Computed values

Sn3MnS6 (space group P21/m) by r2SCAN => shear modulus μ 21.3 GPa, E 55.2 GPa, Poisson's ratio σ 0.29, calculated density 4.47 g cm⁻³, B 41.0 GPa, AU 1.1
YZnIn (space group P63mc) by r2SCAN => shear modulus μ 54.8 GPa, E 131 GPa, Poisson's ratio σ 0.19, calculated density 6.59 g cm⁻³, B 70.4 GPa, AU 0.15
SnZn2GeN4 (space group I-4) by r2SCAN => shear modulus μ 83.4 GPa, E 215 GPa, Poisson's ratio σ 0.29, calculated density 6.35 g cm⁻³, B 168 GPa, AU 1.1
P2H (space group C2/m) by r2SCAN+rVV10 => shear modulus μ 15.1 GPa, E 37.0 GPa, Poisson's ratio σ 0.22, calculated density 2.07 g cm⁻³, B 14.5 GPa, AU 5.4; vs expt.: P2H (phase not stated): density 1.83 g/cm³ (292 K)